Computed values

At the B3LYP-D4/C-PCM level, the aqueous cleavage of the Si-O bond of Si(OH)3-OSi(OSiH3)3 (a cluster model of SiO2) by HF (3 further explicit waters, etchant at 1 mol/L, associative path) (remark: this method missed its lab check) shows a Gibbs free energy increase at 25 °C between the two points that define the ωB97M-V barrier of 62.4 kJ/mol. According to B3LYP-D4/C-PCM, the Si(OSiH3)3-NHSiH3 + OH⁻ reaction in water (Si–N cleavage, silicon oxynitride cluster model) (explicit solvation by 3 further H2O, 1 mol dm⁻³ etchant, by an associative mechanism) (remark: this method missed its lab check; ωB97M-V's Si-N barriers are far below those from measured etch rates) has a Gibbs free energy increase at 25 °C between the two points that define the ωB97M-V barrier of 55.5 kJ/mol. According to B3LYP-D4/C-PCM, the Ge-Ge bond-breaking attack of OH⁻(aq) on the GeH(GeH3)2-GeH3 cluster model of germanium (direct mechanism with no adduct intermediate, 3 additional explicit waters, etchant concentration 1 mol/L) (remark: this method missed its lab check; ωB97M-V's barriers for Ge and SiGe are far above those from measured etch rates) has a Gibbs free energy increase at 25 °C between the two points that define the ωB97M-V barrier of 116.3 kJ/mol. According to B3LYP-D4/C-PCM, the breaking of the Si-N bond by F⁻(aq) in silicon nitride modeled as the cluster Si(NH2)F2-N(SiH3)2 (explicit solvation by 3 further H2O, 1 mol dm⁻³ etchant, by an associative mechanism) (remark: this method missed its lab check; probably overstates the barrier, as another protonated group would leave first; ωB97M-V's Si-N barriers are far below those from measured etch rates) has a Gibbs free energy increase at 25 °C between the two points that define the ωB97M-V barrier of 64.4 kJ/mol. At the B3LYP-D4/C-PCM level, Si–Ge bond cleavage in SiH2(OH)-GeH3 (a cluster model of SiGe) by HF in aqueous solution (explicit solvation by 3 further H2O, 1 mol dm⁻³ etchant, by an associative mechanism) (remark: this method missed its lab check; ωB97M-V's barriers for Ge and SiGe are far above those from measured etch rates) shows a Gibbs free energy increase at 25 °C between the two points that define the ωB97M-V barrier of 74.3 kJ/mol. According to B3LYP-D4/C-PCM, the Ga-Sb hydrolysis step in acidic wet etching of GaSb (modeled by the Ga(OH)2(H2O)-SbH2 cluster) with aqueous H3O⁺ (1 M etchant, +3 explicit H2O, hydrolytic cleavage) (remark: this method missed its lab check; the metal has fewer neighbors than in many solids, so may react far more easily than its film; the metal may hold too few waters; ωB97M-V's barriers on metals are below measured ones) has a Gibbs free energy increase at 25 °C between the two points that define the ωB97M-V barrier of 97.6 kJ/mol. At the B3LYP-D4/C-PCM level, the aqueous cleavage of the B-O bond of B(OH)2-OSi(OH)3 (a cluster model of borosilicate glass) by water (helped by F⁻) (explicit solvation by 3 further H2O, 1 mol dm⁻³ etchant, by an associative mechanism) (remark: this method missed its lab check) shows a Gibbs free energy increase at 25 °C between the two points that define the ωB97M-V barrier of 41.4 kJ/mol. According to B3LYP-D4/C-PCM, the aqueous cleavage of the Si-Ge bond of SiH(GeH3)2-GeH3 (a cluster model of SiGe) by water (3 further explicit waters, in pure water, associative path) (remark: this method missed its lab check; ωB97M-V's barriers for Ge and SiGe are far above those from measured etch rates) has a Gibbs free energy increase at 25 °C between the two points that define the ωB97M-V barrier of 128.6 kJ/mol.